First-principles data

- one hafnium atom on an unsupported 1T-HfSe₂ monolayer with two selenium vacancies, one on each side, at the closest possible distance, at the first-order saddle point of the penetration path: r2SCAN+rVV10 (remark: the spin state depends on the k-mesh) Hirshfeld moment on Hf 1.30 Bohr magnetons, net spin moment 2 Bohr magnetons